Calculated properties

At the DD-PBE0 on HSE06 geometries level, palladium replacing silicon ($\mathrm{Pd_{Si}}$) in 4H-silicon carbide (space group No. 186) (4H host, spin-1 center with charge 0 at the hexagonal silicon site, roughly Cs symmetric) (remark: the ground state is unsure) shows an integrated spin density summed over all C sites of 1.18 electrons, an integrated spin density summed over all Pd sites of 0.58 electrons and an integrated spin density summed over all Si sites of 0.23 electrons.